DFT results

| Formula | Space group | Functional | Result |
|---|---|---|---|
| rhombohedral Ti2CO | R3m | PET-OMAD-S (machine-learned potential) | elastic constant C44 117.1 GPa; Poisson's ratio (Voigt–Reuss–Hill average) 0.240; longitudinal wave velocity of the polycrystalline aggregate 8.956 km s⁻¹; transverse sound velocity v_t of the polycrystalline aggregate 5.240 km s⁻¹; elastic Debye temperature θ_D 809.4 K |
| tetragonal W4VRu | P4/mmm | SevenNet-0 (machine-learned potential) | elastic constant C44 32.36 GPa; Poisson's ratio (Voigt–Reuss–Hill average) 0.450; longitudinal wave velocity of the polycrystalline aggregate 4.688 km s⁻¹; transverse sound velocity v_t of the polycrystalline aggregate 1.417 km s⁻¹; elastic Debye temperature θ_D 192.9 K |
| Pd4Zn2GaSn | P4/mmm | PET-OMAD-S (machine-learned potential) | elastic constant C44 68.43 GPa; Poisson's ratio (Voigt–Reuss–Hill average) 0.397; longitudinal wave velocity of the polycrystalline aggregate 4.243 km s⁻¹; transverse sound velocity v_t of the polycrystalline aggregate 1.756 km s⁻¹; elastic Debye temperature θ_D 240.9 K |
| ScPdCdZn | F-43m | DFT-PBEsol | elastic constant C44 45.21 GPa; Drude plasma energy ħω_p averaged over directions 5.306 eV; direction-averaged ρλ 10.37 10⁻¹⁶ Ω m²; Poisson's ratio (Voigt–Reuss–Hill average) 0.408 |
| ZnCdSi2As4 | I-4 | PET-MAD-S 1.6+D3(BJ) (machine-learned potential) | elastic constant C44 51.94 GPa; Poisson's ratio (Voigt–Reuss–Hill average) 0.262; longitudinal wave velocity of the polycrystalline aggregate 4.964 km s⁻¹; transverse sound velocity v_t of the polycrystalline aggregate 2.817 km s⁻¹; elastic Debye temperature θ_D 331.1 K |
| tetragonal CaLiIn5 | P4/mmm | PET-MAD-S 1.6 (machine-learned potential) | elastic constant C44 21.66 GPa; Poisson's ratio (Voigt–Reuss–Hill average) 0.280; longitudinal wave velocity of the polycrystalline aggregate 3.170 km s⁻¹; transverse sound velocity v_t of the polycrystalline aggregate 1.754 km s⁻¹; elastic Debye temperature θ_D 200.3 K |
| rhombohedral Mg3Cu4S5Se2 | R3m | MACE-MPA-0 (machine-learned potential) | elastic constant C44 7.26 GPa; Poisson's ratio (Voigt–Reuss–Hill average) 0.391; longitudinal wave velocity of the polycrystalline aggregate 4.507 km s⁻¹; transverse sound velocity v_t of the polycrystalline aggregate 1.905 km s⁻¹; elastic Debye temperature θ_D 231.7 K |
| cubic MgScIrRh | F-43m | DFT-PBEsol | elastic constant C44 82.43 GPa; Drude plasma energy ħω_p averaged over directions 6.472 eV; direction-averaged ρλ 9.056 10⁻¹⁶ Ω m²; Poisson's ratio (Voigt–Reuss–Hill average) 0.298; longitudinal wave velocity of the polycrystalline aggregate 5.068 km s⁻¹; transverse sound velocity v_t of the polycrystalline aggregate 2.719 km s⁻¹ |
| hexagonal ZnNi2In | P6_3/mmc | SevenNet-0 (machine-learned potential) | elastic constant C44 31.96 GPa; Poisson's ratio (Voigt–Reuss–Hill average) 0.378; longitudinal wave velocity of the polycrystalline aggregate 4.393 km s⁻¹; transverse sound velocity v_t of the polycrystalline aggregate 1.949 km s⁻¹; elastic Debye temperature θ_D 268.0 K |
| tetragonal YZr5Al4 | P4/mmm | PET-OMat-S (machine-learned potential) | elastic constant C44 58.35 GPa; Poisson's ratio (Voigt–Reuss–Hill average) 0.293; longitudinal wave velocity of the polycrystalline aggregate 5.215 km s⁻¹; transverse sound velocity v_t of the polycrystalline aggregate 2.821 km s⁻¹; elastic Debye temperature θ_D 340.8 K |
| BaSrIn | F-43m | DFT-PBEsol | elastic constant C44 7.39 GPa; Drude plasma energy ħω_p averaged over directions 2.271 eV; direction-averaged ρλ 27.73 10⁻¹⁶ Ω m²; Poisson's ratio (Voigt–Reuss–Hill average) 0.291; longitudinal wave velocity of the polycrystalline aggregate 2.771 km s⁻¹; transverse sound velocity v_t of the polycrystalline aggregate 1.505 km s⁻¹ |
| hexagonal TiPdAl | P-62m | MACE-MPA-0 (machine-learned potential) | elastic constant C44 61.12 GPa; Poisson's ratio (Voigt–Reuss–Hill average) 0.334; longitudinal wave velocity of the polycrystalline aggregate 5.520 km s⁻¹; transverse sound velocity v_t of the polycrystalline aggregate 2.757 km s⁻¹; elastic Debye temperature θ_D 367.0 K |